compound, symmetry, system, method, calculated bandgap energy [eV]
barium bismuth oxide Ba₄Bi₂O, I4mm, start: r²SCAN, GW (G0W0@r²SCAN), 1.40
Sc₂Sn intermetallic, Pnma, -, r²SCAN, 0.00